Computed values

Calculations on a Li interstitial defect in 2H-WS₂ with r2SCAN+rVV10 with HSE06 band edges + a hydrogenic model with r2SCAN's band mass (remark: a lower state may be missing) yield a transition level ε(+/0) measured from the VBM of 1.50 eV and a transition level ε(+/0) measured down from the CBM of 0.08 eV. With DD-RSH-CAM, we obtain for Se replacing O in monoclinic ZrO₂ (P2₁/c, #14) (Wyckoff position 4e, coordinated by 3 Zr and 1 O at an average distance of 2.21 Å) a transition level ε(4+/2+) measured from the VBM of 2.47 eV, a transition level ε(4+/2+) measured down from the CBM of 3.82 eV, a transition level ε(2+/0) measured from the VBM of 3.08 eV, a transition level ε(2+/0) measured down from the CBM of 3.21 eV, a transition level ε(0/2-) measured from the VBM of 5.91 eV and a transition level ε(0/2-) measured down from the CBM of 0.38 eV. Calculations on Rh replacing Hf in m-HfO₂ with DD-RSH-CAM (remark: less sure for a partly filled d or f shell) yield a transition level ε(+/0) measured from the VBM of 1.54 eV, a transition level ε(+/0) measured down from the CBM of 5.24 eV, a transition level ε(0/-) measured from the VBM of 2.26 eV, a transition level ε(0/-) measured down from the CBM of 4.52 eV, a transition level ε(-/2-) measured from the VBM of 4.64 eV and a transition level ε(-/2-) measured down from the CBM of 2.14 eV. With DD-RSH-CAM, we obtain for interstitial Si in 2H-MoSe2 (P63/mmc) (remark: a lower state may be missing; this method missed its lab check) a transition level ε(2+/0) measured from the VBM of 0.40 eV and a transition level ε(2+/0) measured down from the CBM of 0.99 eV. Calculations on Hf_W–H_ad complex in free-standing monolayer 2H-WSe₂ with dielectric-dependent range-separated hybrid r2SCAN (remark: the same atoms are lower as another defect; such values missed their lab check) yield a transition level ε(0/-) measured from the VBM of 0.94 eV, a transition level ε(0/-) measured down from the CBM of 1.63 eV and an absolute (0/-1) transition level (vacuum level = 0) of -4.82 eV. Calculations on the complex formed by an O-site vacancy and a H interstitial defect in ZrSiO₄ (I4₁/amd, #141) (ground-state configuration in each charge state) with DD-r2SCAN (remark: not checked against measurements) yield a transition level ε(2-/3-) measured from the VBM of 7.05 eV, a dε(-2/-3)/dP, referenced to the VBM of 21 meV/GPa and a pressure coefficient of E_C − ε(-2/-3) of 6 meV/GPa. With DFT (r2SCAN), we obtain for B on Si's site next to a vacancy of O in alpha-quartz SiO2 (P3221) (in its lowest form at each charge) (remark: the pair may not be bound; not checked against measurements) a transition level ε(0/-) measured from the VBM of 4.47 eV, a dε(0/-1)/dP, referenced to the VBM of -82 meV/GPa and a pressure coefficient of E_C − ε(0/-1) of 175 meV/GPa. With HSE06 + a hydrogenic model with r2SCAN's band mass, we obtain for a Cu interstitial defect in InAs (remark: a lower state may be missing; spin-orbit coupling matters here, and is left out; less sure for a partly filled d or f shell; this method missed its lab check) a transition level ε(+/0) measured from the VBM of 0.43 eV and a transition level ε(+/0) measured down from the CBM of 0.00 eV. With r2SCAN+rVV10 on r2SCAN geometries, we obtain for an additional Ga atom in phosphosilicate glass (PSG) containing one P atom for every eight Si atoms (averaged over the lowest-energy site in each cell) (remark: not checked against measurements; the glass is a bond-switching model) a transition level ε(3+/+) measured from the VBM of 0.67 eV and a transition level ε(+/0) measured from the VBM of 4.52 eV. With hybrid DFT (HSE06), we obtain for Sn replacing Ta in Ta₃N₅ (Cmcm, #63) (site 8f (6 × N, mean bond length 2.09 Å)) (remark: not checked against measurements) a transition level ε(3+/-) measured from the VBM of 0.64 eV and a transition level ε(3+/-) measured down from the CBM of 1.63 eV. With r2SCAN+rVV10 + SOC, we obtain for interstitial S inside the layer in free-standing monolayer 1T-PtS2 (remark: the same atoms are lower as another defect; such values missed their lab check) a transition level ε(2+/+) measured from the VBM of -0.65 eV, a transition level ε(2+/+) measured down from the CBM of 2.66 eV, an absolute (+2/+1) transition level (vacuum level = 0) of -7.25 eV, a transition level ε(+/0) measured from the VBM of 0.36 eV, a transition level ε(+/0) measured down from the CBM of 1.65 eV and an absolute (+1/0) transition level (vacuum level = 0) of -6.24 eV. With hybrid DFT (HSE06), we obtain for Li on Zn's site in wurtzite ZnO (P63mc) (net spin 1 μB at charge 0 and 0 μB at charge -1) (remark: this level is far from its measurements) a transition level ε(0/-) measured from the VBM of 0.15 eV and a transition level ε(0/-) measured down from the CBM of 2.40 eV. In the lab, ZnO (P63mc) shows a defect level above the valence band of 700 meV (for Li, deep acceptor, from zero-phonon energy derived with Huang-Rhys factor, photoluminescence) and a defect level above the valence band of 280 meV (single crystal, for Li, acceptor, Li on Zn site, DLTS). With G0W0@r2SCAN + r2SCAN relaxation energies, we obtain for Ge replacing Ta in B-Ta₂O₅ (remark: the carriers may be the host's own; a charge may not be stable; the host's gap is unsure; the carriers probably lie mostly on the host's atoms; not converged with the cell's size; not checked against measurements) a transition level ε(+/0) measured from the VBM of 0.87 eV. Calculations on interstitial O inside the layer in free-standing monolayer BiOCl with r2SCAN+rVV10 + SOC (remark: the same atoms are lower as another defect; one charge is never the lowest in HSE06 (negative U); such values missed their lab check) yield a transition level ε(2+/+) measured from the VBM of 0.12 eV, a transition level ε(2+/+) measured down from the CBM of 2.73 eV, an absolute (+2/+1) transition level (vacuum level = 0) of -7.62 eV, a transition level ε(+/0) measured from the VBM of 0.34 eV, a transition level ε(+/0) measured down from the CBM of 2.51 eV and an absolute (+1/0) transition level (vacuum level = 0) of -7.40 eV. Calculations on W replacing Ba in tetragonal BaTiO₃ with hybrid DFT (HSE06) (remark: the perfect host is probably unstable at 0 K; spin-orbit coupling matters here, and is left out; less sure for a partly filled d or f shell; a charge may not be stable; the host's gap is unsure) yield a transition level ε(4+/3+) measured from the VBM of 2.34 eV, a transition level ε(4+/3+) measured down from the CBM of 1.03 eV, a transition level ε(3+/2+) measured from the VBM of 2.55 eV and a transition level ε(3+/2+) measured down from the CBM of 0.81 eV. Calculations on carbon atom replacing selenium in a free-standing 1T-ZrSe₂ monolayer with r2SCAN+rVV10 + SOC (remark: one charge is never the lowest in HSE06 (negative U); such values missed their lab check) yield a transition level ε(2+/+) measured from the VBM of -0.18 eV, a transition level ε(2+/+) measured down from the CBM of 0.87 eV and an absolute (+2/+1) transition level (vacuum level = 0) of -6.01 eV.